When a surface Co atom (bonded to 9 Co, and to Al of the adsorbate; level with the adsorbate-free surface's top heavy atom) beside intact adsorbed AlMe2Cl on Co(0001) (clean surface) (at a coverage of 1.19/nm²) is calculated with PBEsol ΔSCF on r2SCAN+rVV10 geometries (remark: its lab check passed, but had no case like this; partly dissociated, with a bond stretched by over 18%; its calibration, in a metal, may not carry over; at best metastable, as a reacted form is lower; about the mean of a spin-split line), the Co 2p3/2 core-level binding energy (CLBE, Fermi-level reference, aligned to one measured peak) is 778.21 eV.